DFT results

Sc4HfNi5 [P4/mmm] | PBEsol | E_form: -0.49 eV/atom